Crystal & Symmetry & System & Method & Result \\
\hline
La$_2$Nb$_2$O$_5$S$_2$ & I4/mmm & N incorporated on the O sublattice (N$_{\mathrm{O}}$) (4-fold site), doped with 20% nitrogen & DFT (r2SCAN) & density of states within about 0.4 eV of the Fermi energy 0.252 states/eV per atom \\
TaW$_3$S$_7$Te & P3m1 & - & HSE12 & density of states within about 0.4 eV of the Fermi energy 0.161 states/eV per atom \\
NbS (niobium(II) sulfide) & P3m1 & Ba incorporated on the Nb sublattice (Ba$_{\mathrm{Nb}}$), 1 in every 18 substituted & DFT-PBEsol & density of states within about 0.4 eV of the Fermi energy 0.602 states/eV per atom \\
Fe$_3$GaAl & R$\bar{3}$m & Cd incorporated on the Al sublattice (Cd$_{\mathrm{Al}}$), doped with 16.7% cadmium & SOGGA & density of states within about 0.4 eV of the Fermi energy 0.788 states/eV per atom; spin polarization near the Fermi level -28.91 %; total spin moment m$_s$ of the cell 33.14 μ_B; max. atomic spin moment m$_s$ 1.916 μ_B \\
γ-Ni$_{31}$Si$_{12}$ & - & - & DFT (LDA) & density of states within about 0.4 eV of the Fermi energy 0.694 states/eV per atom \\
Ca$_2$Cu$_3$AlGe$_4$ & P$\bar{4}$m2 & Ga incorporated on the Ge sublattice (Ga$_{\mathrm{Ge}}$) (site 2 of 3), doped with 5% gallium & DFT (r2SCAN) & density of states within about 0.4 eV of the Fermi energy 0.255 states/eV per atom \\
SrPdSn$_3$ & I4mm & Zr incorporated on the Sr sublattice (Zr$_{\mathrm{Sr}}$), 1 in every 5 substituted & hybrid DFT (HSE06) & density of states within about 0.4 eV of the Fermi energy 0.313 states/eV per atom \\
Ba$_8$Sb$_5$Te & I$\bar{4}$ & neutral Ba vacancy (V$_{\mathrm{Ba}}$) (site 2 of 2), 28 atoms/cell & DFT-PBEsol & density of states within about 0.4 eV of the Fermi energy 0.795 states/eV per atom \\